Formula & Symmetry & Functional & Remark & Result \\
\hline
Cr2Fe & Fmmm & AM05 & - & net magnetization 0.59 μ_B/atom \\
SrCrFeP2 & I-4m2 & LDA & doubtful: it relaxed to a cell whose proportions differ from the given one's by over 8% & mean atomic volume 16.0 Å³/atom \\